Calculated properties

crystal  system  functional  remark  result
wurtzite zinc monoxide  scandium dopant on a zinc site (Sc_{Zn}), charge +1, atom: Zn with 4 O at 1.95 to 2.02 Å, 3.2 Å from the defect  DFT (r2SCAN)  -  Zn Bader charge q (ground state) 1.27 e; shift in the QTAIM atomic charge of Zn from its value in the defect-free crystal 0.00 e
bare amorphous InGaZnO4 substrate  surface Zn atom (bonded to H and 3 O; 1.1 Å below the adsorbate-free surface's top heavy atom) beside intact adsorbed SiH2I2, surface concentration Γ = 0.86 nm⁻²  r2SCAN on r2SCAN+rVV10 geometries  one small patch, and a learned potential made the glass; at best metastable, as a reacted form is lower  ground-state q_Bader(Zn) 1.22 e; final-state partial charge on Zn from Bader analysis, including the charge of the core hole 1.77 e